Q: What does r2SCAN+rVV10 give for the band of the O-H stretch of OH bonded to Ga and Hf (one mode per cell) at the reacting site after the step Hf-O-H* + GaMe3 → Hf-O-GaMe2* + CH4 (earlier: HfCl4 binds at O-H and loses Cl as HCl, then H2O replaces the grafted group's Cl with OH, releasing HCl (three times)) on α-cristobalite SiO2(101) with 4.9 single silanols per nm² (1.6 nm² cell) (remark: not checked against measurements; the product may have lower forms)?
A: The infrared band strength per cell for out-of-plane polarisation is 44 km/mol.